| crystal | symmetry | experiment | method | ΔHf [eV per atom] |
|---|---|---|---|---|
| Cs₃Zr₄Se₈ | R3m | - | DFT-PBEsol | -1.40 |
| NaAlGe | P4/nmm | - | r²SCAN+rVV10 | -0.26 |
| Cs₄Cu₂PdS₆ | C2/m | - | DFT-r2SCAN | -0.87 |
| YAu₃F₆ | P3̄1m | - | DFT-r2SCAN | -2.09 |
| Na₂Ba₂TeF₄ | Cmmm | - | r²SCAN+rVV10 | -3.17 |
| HfZnAl₂ | P4/mmm | - | DFT-r2SCAN | -0.42 |
| TlInF6 | R-3 | - | r²SCAN+rVV10 | -2.41 |
| InSn | Pmmm | - | DFT-r2SCAN | 0.07 |
| MnNiGaGe₂ | P4/nmm | - | DFT-r2SCAN | -0.11 |
| Ba₂SrSc₂O₆ | I4/mmm | - | DFT-r2SCAN | -3.36 |
| HgGa₂Se₂ | P6̄m2 | - | r²SCAN+rVV10 | -0.50 |
| WMoSeS₃ | P3m1 | - | r²SCAN+D4 | -0.87 |
| CaMg₆ZrB₄ | P3m1 | - | DFT-r2SCAN | -0.28 |
| LiCa2SiN3 | C2/c | - | DFT-r2SCAN | -1.22 |
| TlScS2 | P-3m1 | - | r²SCAN+rVV10 | -1.57 |
| P₂TeO₇ | P1̄ | P2TeO7 (phase not stated): formation enthalpy -1925.9 kJ/mol (298 K) | rev-vdW-DF2 | -1.84 |